Computed values

When Hf2InGa (P4/mmm) is calculated with PBEsol, the E_f is -0.4 eV atom⁻¹.
We ran r2SCAN on triclinic Ba2Te3S (P1) and found that its E_f is -1.4 eV atom⁻¹.
We ran optPBE-vdW on hexagonal Ni3Sb (P63/mmc) and found that its E_f is -0.1 eV atom⁻¹. Measurements on Ni3Sb (δ, Pmmn) find a formation enthalpy of -75.3 kJ/mol.
We ran SCAN on hexagonal Al3LaC3 (P63/mmc) (remark: doubtful: it includes the strain energy of another functional's geometry) and found that its E_f is -0.3 eV atom⁻¹.
We ran vdW-DF-cx on orthorhombic ZnBa2O3 (Immm) and found that its E_f is -2.3 eV atom⁻¹.
We ran PBEsol on monoclinic BiScCs2Te4 (P2/m) and found that its E_f is -0.9 eV atom⁻¹.
When monoclinic TaLaCa2O6 (C2/m) is calculated with TM (remark: doubtful: it includes the strain energy of another functional's geometry), the E_f is -3.1 eV atom⁻¹.
When tetragonal Mn2La2O3Se2 (I4/mmm) is calculated with HSE06, the E_f is -2.5 eV atom⁻¹.